{"formula": "RbWPN4", "sg": "P63", "xc": "DFT (r2SCAN)", "total magnetic moment per atom [μB per atom]": 0.00}
{"formula": "MgB2C2", "sg": "Pbcn", "xc": "DFT (r2SCAN)", "Debye-averaged speed of sound [km/s]": 6.49, "maximum sound velocity over all directions [km/s]": 16.10, "minimum sound velocity over all directions [km/s]": 3.46, "longitudinal acoustic impedance of the polycrystalline aggregate [MRayl]": 27.7, "amorphous limit of the lattice thermal conductivity at 300 K from the Cahill model [W m⁻¹ K⁻¹]": 1.74}